Q: What does r2SCAN give for Fe11Si [Cmmm] (at 6 GPa)?
A: The DOS near EF (about ±0.4 eV) is 0.583 states/eV per atom, the spin polarization ratio near the Fermi energy is -35.83 % and the highest spin magnetic moment among all atomic sites is 2.667 Bohr magnetons.